{"compound": "Zr4P2Se3S", "space_group": "Pm", "system": "-2.25% uniaxial strain along [100]", "method": "r²SCAN", "computed band gap [eV]": 0.00}
{"compound": "Sb8Te5S7", "space_group": "Pm, monoclinic", "method": "r²SCAN+rVV10", "computed band gap [eV]": 0.67}
{"compound": "Ag2Sn intermetallic", "space_group": "Cmcm, orthorhombic", "method": "AM05", "computed band gap [eV]": 0.00}
{"compound": "In2GaAl3As6 (indium gallium aluminum arsenide)", "space_group": "P-4m2, tetragonal", "method": "M06-2X", "computed band gap [eV]": 4.10}